Computed values

When Ba3RhO6 in C2/m is calculated with r2SCAN, the ΔE$_f$ is -2.10 eV per atom.
We ran r2SCAN on Ti4GaSb in P4/mcc and found that its ΔE$_f$ is -0.33 eV per atom.
We ran r2SCAN on monoclinic Ba$_8$In$_2$Si in C2/m, no. 12 and found that its ΔE$_f$ is -0.35 eV per atom.
When monoclinic In$_3$Y$_3$Zn in C2/m, no. 12 is calculated with r2SCAN, the ΔE$_f$ is -0.58 eV per atom.
When tetragonal AgRh$_2$Sn$_2$ in P4/mbm, no. 127 is calculated with r2SCAN, the ΔE$_f$ is -0.32 eV per atom.
We ran r2SCAN on triclinic BaDyNbO$_6$Sr in P$\bar{1}$, no. 2 and found that its ΔE$_f$ is -3.39 eV per atom.
We ran r2SCAN on tetragonal Cr$_4$FeNb$_5$ in P4/mmm, no. 123 and found that its ΔE$_f$ is 0.14 eV per atom.
We ran r2SCAN+rVV10 on SrGaBi2 in P4/nmm and found that its ΔE$_f$ is -0.47 eV per atom.
We ran r2SCAN on Li2HgAlF8 in Cmmm and found that its ΔE$_f$ is -2.76 eV per atom.
When tetragonal Fe$_2$O$_9$Sr$_3$Ti in P4/mmm, no. 123 is calculated with r2SCAN+U, the ΔE$_f$ is -2.64 eV per atom.
When cubic GaLiRh$_2$ in Fm$\bar{3}$m, no. 225 is calculated with r2SCAN, the ΔE$_f$ is -0.55 eV per atom.
When tetragonal Au$_3$PdSb$_4$Sr$_2$ in P$\bar{4}$m2, no. 115 is calculated with r2SCAN+rVV10, the ΔE$_f$ is -0.62 eV per atom.
When cubic BiInMg in F$\bar{4}$3m, no. 216 is calculated with r2SCAN+rVV10, the ΔE$_f$ is -0.09 eV per atom.
We ran r2SCAN+rVV10 on monoclinic Ag$_3$PaPb$_2$Se$_6$ in C2/m, no. 12 and found that its ΔE$_f$ is -0.71 eV per atom.
When monoclinic ordered NbGa$_{0.5}$Al$_{0.5}$ in P2$_1$/m, no. 11 is calculated with r2SCAN, the ΔE$_f$ is -0.37 eV per atom.
We ran r2SCAN+rVV10 on orthorhombic GeS$_3$SeZr in Cmc2$_1$, no. 36 and found that its ΔE$_f$ is -1.00 eV per atom.
When triclinic Ac$_5$Np$_2$O$_{12}$ in P1, no. 1 is calculated with r2SCAN+U, the ΔE$_f$ is -3.62 eV per atom.
When monoclinic Au$_4$In in P2$_1$/c, no. 14 is calculated with r2SCAN, the ΔE$_f$ is -0.06 eV per atom.
When langbeinite Cd$_2$O$_{12}$S$_3$Tl$_2$ is calculated with r2SCAN, the ΔE$_f$ is -1.48 eV per atom.
When hexagonal K$_3$O$_9$S$_3$Sb$_7$ in P6$_3$, no. 173 is calculated with r2SCAN, the ΔE$_f$ is -1.34 eV per atom.
We ran r2SCAN+U on Ba2CuTeO6 in I4/mmm and found that its ΔE$_f$ is -2.09 eV per atom.
When Hf4NbRh3 in Pmmm is calculated with r2SCAN, the ΔE$_f$ is -0.68 eV per atom.
When monoclinic Ag$_3$Ba$_6$Ge$_5$ in Cm, no. 8 is calculated with r2SCAN, the ΔE$_f$ is -0.56 eV per atom.
When monoclinic O$_6$Sb$_2$TiZn in Pm, no. 6 is calculated with r2SCAN, the ΔE$_f$ is -1.96 eV per atom.
We ran r2SCAN+rVV10 on monoclinic Ag$_3$Cl$_8$In in C2/m, no. 12 and found that its ΔE$_f$ is -0.87 eV per atom.
We ran r2SCAN+rVV10 on C34H26Co2N8O10 in P-1 and found that its ΔE$_f$ is -0.26 eV per atom.
When monoclinic Ca$_8$Ir$_2$Zn in Cm, no. 8 is calculated with r2SCAN, the ΔE$_f$ is -0.23 eV per atom.
When Na3Tl3IrO8 in R-3m is calculated with r2SCAN, the ΔE$_f$ is -1.16 eV per atom.
When Sr2PdPt4In3 in P-4m2 is calculated with r2SCAN, the ΔE$_f$ is -0.72 eV per atom.
When tetragonal C$_4$N$_4$NiZn in P4$_2$/mcm, no. 132 is calculated with r2SCAN, the ΔE$_f$ is 0.17 eV per atom.
When Ta6MnSn2 in P-62m is calculated with r2SCAN, the ΔE$_f$ is 0.03 eV per atom.
When monoclinic K$_2$C$_6$O$_4$Br$_2$·2H$_2$O in P2$_1$/c, no. 14 is calculated with r2SCAN+rVV10, the ΔE$_f$ is -0.88 eV per atom.